Computed values

PBE run on monoclinic Zn2SiGeN4 [#7] finished: formation energy from the elements = -0.6 eV/atom
PET-OMat-S (machine-learned potential) run on CrMn2GaN [Pmm2] finished: formation energy from the elements = -0.3 eV/atom
MACE-MPA-0 (machine-learned potential) run on monoclinic GeSi2O6 [#5] finished: formation energy from the elements = -2.6 eV/atom
SevenNet-l3i5 (machine-learned potential) run on NbVC [P3m1] finished: formation energy from the elements = -0.4 eV/atom
PBE+D3(BJ) run on trigonal InGaSeTe [#156], atomically thin sheet, 1 layer thick finished: formation energy from the elements = -0.3 eV/atom
PBEsol run on monoclinic InGaSb2 [#8] (remark: doubtful: it includes the strain energy of another functional's geometry) finished: formation energy from the elements = -0.1 eV/atom
LAK run on tetragonal PbMgO2 [#129] (remark: doubtful: it includes the strain energy of another functional's geometry) finished: formation energy from the elements = -1.9 eV/atom
PBEsol run on tetragonal germanium difluoride (GeF2) [#92] finished: formation energy from the elements = -2.1 eV/atom; vs lab value: GeF2 (P212121): formation enthalpy = -157.35 kcal/mol (298 K)
MACE-MPA-0 (machine-learned potential) run on As2Sb2SeS5, atomically thin sheet (remark: doubtful: it relaxed to a cell whose proportions differ from the given one's by over 8%) finished: formation energy from the elements = -0.2 eV/atom
PBE run on triclinic TaNbV2O10 [#1] (remark: doubtful: it includes the strain energy of another functional's geometry) finished: formation energy from the elements = -2.5 eV/atom
vdW-DF-C09 run on Co6Pd [C2/m] (remark: doubtful: it includes the strain energy of another functional's geometry) finished: formation energy from the elements = 0.1 eV/atom
PBE run on C14 Laves phase KAu2 [#194] finished: formation energy from the elements = -0.3 eV/atom
MACE-MPA-0+D3(BJ) (machine-learned potential) run on orthorhombic Zn2NCl [#33] finished: formation energy from the elements = -0.6 eV/atom
r2SCAN+D3(BJ) run on hexagonal In2SeS [#186], atomically thin sheet, 1 layer thick finished: formation energy from the elements = -0.7 eV/atom
PBE run on cubic MgCdIn4O8 [#216] finished: formation energy from the elements = -1.6 eV/atom
PBE+D4 run on monoclinic Ga3AlSb4 [#8] (remark: doubtful: it includes the strain energy of another functional's geometry) finished: formation energy from the elements = -0.1 eV/atom